{"compound": "gaseous GeMe3Cl", "system": "name: chlorotrimethylgermane", "method": "G0W0@ωB97X-D3(BJ)//ωB97X-D3(BJ)", "remark": "not checked against measurements", "ionization energy of occupied level 6, counted from the highest, degenerate levels grouped [eV]": 22.4, "ionization energy of occupied level 7, counted from the highest, degenerate levels grouped [eV]": 23.1, "ionization energy of occupied level 8, counted from the highest, degenerate levels grouped [eV]": 24.4}